First-principles data

We ran r2SCAN on hexagonal BaHg2F6 (space group P-6) and found that its magnetic moment is 0.0 μB per atom.

We ran r2SCAN+U on MnVO3F3 (space group R3) and found that its magnetic moment is 0.4 μB per atom.

When rhombohedral SnClF (space group R-3) is calculated with r2SCAN+rVV10, the magnetic moment is 0.0 μB per atom.

When orthorhombic Li2HgCdO2BrCl (space group Pmma) is calculated with PBE, the magnetic moment is 0.0 μB per atom.

We ran r2SCAN on monoclinic Sr2ZrTiO6 (space group P21/c) and found that its magnetic moment is 0.0 μB per atom.

When hexagonal Ca2Ni12As7 (space group P-6) is calculated with r2SCAN, the magnetic moment is 0.0 μB per atom.

We ran r2SCAN on orthorhombic BaBe4O5 (space group Cmm2) and found that its magnetic moment is 0.0 μB per atom.

When rhombohedral NaNbN2 (space group R-3m) is calculated with PBE, the magnetic moment is 0.0 μB per atom.

We ran r2SCAN on LuZr4Ga3 (space group Cmcm) and found that its magnetic moment is 0.0 μB per atom.

We ran r2SCAN on WNiOs (space group Ama2) and found that its magnetic moment is 0.0 μB per atom.

When tetragonal Li2ZnSiO4 (space group P-42m) is calculated with r2SCAN, the magnetic moment is 0.0 μB per atom.

We ran rev-vdW-DF2 on rhombohedral CaThSi2Se6 (space group R3) and found that its magnetic moment is 0.0 μB per atom.

When orthorhombic Ca2Y2S5 (space group Cmcm) is calculated with r2SCAN+rVV10, the magnetic moment is 0.0 μB per atom.

When hexagonal CdSi4P4Cl2 (space group P63mc) is calculated with r2SCAN+rVV10, the magnetic moment is 0.0 μB per atom.

We ran PBE on tetragonal Li5Mn2Ir7Ga6 (space group P-4m2) and found that its magnetic moment is 0.0 μB per atom.

We ran r2SCAN on orthorhombic BaZrO3 (space group Pnma) and found that its magnetic moment is 0.0 μB per atom.

When monoclinic Cs4CrSiP4 (space group C2/m) is calculated with r2SCAN+rVV10, the magnetic moment is 0.0 μB per atom.

When hexagonal Au3Ga2Sn (space group P63/mmc) is calculated with r2SCAN, the magnetic moment is 0.0 μB per atom.

We ran r2SCAN on cubic CaCu3O4 (space group Pm-3n) and found that its magnetic moment is 0.0 μB per atom.

When hexagonal Na2Au3In (space group P63/mmc) is calculated with r2SCAN, the magnetic moment is 0.0 μB per atom.

When orthorhombic LaAuS (space group Pnma) is calculated with r2SCAN+rVV10, the magnetic moment is 0.0 μB per atom.

When Li3SbO4 (space group P2/c) is calculated with HSE06, the magnetic moment is 0.0 μB per atom.

When tetragonal LiFe4Al8 (space group I4/mmm) is calculated with r2SCAN, the magnetic moment is 0.6 μB per atom.

We ran PBE on GdSI (space group Pmmn) and found that its magnetic moment is 0.0 μB per atom.

We ran r2SCAN on orthorhombic Rb2Pd3Se4 (space group Fmmm) and found that its magnetic moment is 0.0 μB per atom.

We ran r2SCAN+rVV10 on monoclinic Na3Li7S5 (space group Cm) and found that its magnetic moment is 0.0 μB per atom.

When hexagonal FeRu2Be3 (space group P63/mmc) is calculated with r2SCAN, the magnetic moment is 0.0 μB per atom.

When monoclinic SrFeH8 (space group P21/m) is calculated with PBE, the magnetic moment is 0.0 μB per atom.

We ran r2SCAN+rVV10 on rhombohedral Cs3Lu2Cl9 (space group R3m) and found that its magnetic moment is 0.0 μB per atom.

We ran r2SCAN on SrRhF7 (space group P21) and found that its magnetic moment is 0.0 μB per atom.

When trigonal Pb2OF2 (space group P-3m1) is calculated with r2SCAN, the magnetic moment is 0.0 μB per atom.

When NbOCl2 (space group C2) is calculated with r2SCAN, the magnetic moment is 0.0 μB per atom.